Simulation summary

PBEsol ΔSCF on r²SCAN+rVV10 geometries predicts that a surface Al atom (bonded to 4 O; 2.4 Å below the adsorbate-free surface's top heavy atom) beside intact adsorbed AlCl3 on clean surface of Al2O3 in the amorphous phase (adsorption density 0.90 nm⁻²) (remark: its lab check passed, but had no case like this; one small patch, and a learned potential made the glass; partly dissociated, with a bond stretched by over 18%; its calibration, in a metal, may not carry over; a bond of the surface opens) has an Al 2p3/2 BE (vs. E_vac of the adsorbate-free surface, one-point calibration to experiment) of 80.33 eV.